{"formula": "SeTe", "sg": "C2/m, #12", "case": "-2% biaxial strain in the (001) plane", "xc": "LDA", "remark": "doubtful: it relaxed to a cell whose proportions differ from the given one's by over 8%", "volume [Å³ per atom]": 28.7}
{"formula": "C4Cl3CoO4Si", "sg": "R3, #146", "case": "at 3 GPa", "xc": "TASK", "calculated band gap [eV]": 4.66}
{"formula": "Co5Si", "sg": "Cmmm, #65", "case": "spins alternating (100) planes", "xc": "PBEsol", "volume [Å³ per atom]": 10.0}
{"formula": "SnI2O3S2", "sg": "P3121, #152", "xc": "r²SCAN+D3(BJ)", "hole mass (harmonic mean over directions) [m_e]": 1.274}